Computed values

compound	space group	case	functional	remark	result
adsorbate-free Ru(0001)	-	C atom (in C2H5N; bonded to 3 H and N) of the adsorbed product of the step NMe2* → MeN=CH2* + H* (earlier: NMe2 is adsorbed alone), 0.99 nm⁻² coverage	RPBE ΔSCF on r²SCAN+rVV10 geometries	not checked against measurements; the product may have lower forms	core-level C 1s binding-energy shift (relative to C bonded to 3 H and N in gaseous HNMe2, after adding the adsorbate-free surface's work function) -1.52 eV
amorphous AlF3 (a-AlF3)	-	reaction Al(acac)* + F* + Hacac(g) → Al(acac)2* + HF(g) at a top Al atom (originally bonded to 5 F), A = 1.39 nm² per surface cell	rev-vdW-DF2//r²SCAN+rVV10	not checked against measurements; crowded by its periodic images; one site of one small amorphous model	reaction energy of ligand uptake -0.49 eV
gas-phase reaction AsMe2(NEtMe) → AsMe2 + NEtMe	-	-	PBE0-D3(BJ)	not checked against measurements	bond dissociation enthalpy at 298 K 224.8 kJ mol⁻¹; reaction entropy at 298 K and 1 bar 195 J/(mol K)
YPd2Sn	Fm-3m, cubic	relaxed using the r2SCAN functional	HSE06	the lattice has imaginary phonons at 295 K in one or more functionals	specific Sharvin conductance, (001) plane 0.507 ×10¹⁵ S/m²; specific Sharvin conductance, (110) plane 0.530 ×10¹⁵ S/m²; specific Sharvin conductance, (111) plane 0.543 ×10¹⁵ S/m²
Lu- and Ta-codoped o-Hf0.5Zr0.5O2 (Pca2₁), Lu at 12.5% and Ta at 12.5% of the cation sublattice	-	0 GPa, Hf12Zr12Lu4Ta4O64 quasirandom supercell, single configuration, single domain, 1-axis on the long axis, 3-axis on the polarization vector as defined from cubic fluorite	r²SCAN+rVV10	not checked against measurements	piezoelectric stress coefficient e33 -1.54 C/m2; piezoelectric stress coefficient e31 -1.83 C/m2; piezoelectric stress coefficient e32 -1.63 C/m2; piezoelectric stress coefficient e15 -0.28 C/m2; piezoelectric stress coefficient e24 0.70 C/m2
interstitial In solute atom in organically modified silicate glass (SiCOH) with two methyl groups to every three Si	-	mean over the most stable site of each cell	HSE06 on r²SCAN geometries	not checked against measurements; the glass is a bond-switching model	(2+/+) double donor level above the valence band 0.02 eV; (+/0) donor level above the valence band 5.17 eV
aqueous conversion of [Cr(HPO4)(H2O)5]⁺ (octahedral, quartet, ligand bound by 1 phosphoryl O, protonated at phosphoryl O) to [Cr(HPO4)(H2O)4]⁺ (octahedral, quartet, ligand bound by 2 phosphoryl O, protonated at phosphoryl O)	-	balanced by liquid water; ligand, in any protonation state: phosphate	ωB97M-V/SMD//B3LYP-D4 with no outer waters	not checked against measurements	standard Gibbs free energy change at 25 °C 1.4 kJ mol⁻¹
amorphous In-Ga-Zn oxide (In:Ga:Zn = 4:2:3)	-	O atom (bonded to 1 In, 2 Ga and 1 Zn; 3.01 Å from the defect) at an O vacancy holding one H (charge +1; as H on metal; the missing O was bonded to 2 In and 1 Ga; nearest metals Ga at 1.7 Å, In at 2.2 Å, In at 2.3 Å, Zn at 2.7 Å and Zn at 3.5 Å)	HSE06 on r²SCAN geometries	such values missed their lab check; a learned potential made the glass	¹⁷O QCC (C_Q) 2.17 MHz
C diffusion along the Σ9 (221)[1-10] STGB in fcc Rh	-	-	RPBE	the same calculation in r2SCAN missed its lab check	barrier to interstitial diffusion of C along [1-10] 0.46 eV; barrier to interstitial diffusion of C along [11-4] 1.66 eV
bcc Mo(110) / 4 atomic planes of hcp Ti(0001) / hcp Ru(0001) junction	-	layers given from bottom to top, coincidence supercell of 11:10:12 surface cells, strain ≤ 3.6%, close-packed directions rotated by 0° then 28° from one crystal to the next	r2SCAN	an idealized interface	Mo–Ti interlayer distance (Mo underneath) 2.28 Å; shortest distance from atoms of the lower Mo slab to atoms of the Ti layer 2.66 Å
gas-phase reaction Bi(OiPr)3 + H2O → Bi(OH)(OiPr)2 + iPrOH	-	-	PBE0-D3(BJ)	not checked against measurements; the barrier from the reactants' complex may be much higher	single-step enthalpy of the transition state relative to separated reactants at 298 K 11.0 kJ mol⁻¹; activation entropy at 298 K and 1 bar for a single step, relative to separated reactants -150 J/(mol K)
bare Mo(110)	-	C atom (in CO; bonded to O, and to 3 Mo of the surface) of the adsorbed product of the step Ru(dmbd)(CO)3 → Ru(dmbd)(CO)2* + CO* (dmbd = 2,3-dimethylbutadiene), coverage 0.89 per nm²	r²SCAN ΔSCF on r²SCAN+rVV10 geometries	not checked against measurements; the product may have lower forms	C 1s XPS chemical shift vs. C bonded to O and Ru in the free Ru(dmbd)(CO)3 molecule, corrected by adding the bare surface's work function -3.92 eV; initial-state part of the C 1s shift (relative to C bonded to O and Ru in gaseous Ru(dmbd)(CO)3, after adding the adsorbate-free surface's work function) -0.41 eV; final-state (screening) part of the C 1s shift (relative to C bonded to O and Ru in gaseous Ru(dmbd)(CO)3, after adding the adsorbate-free surface's work function) -3.51 eV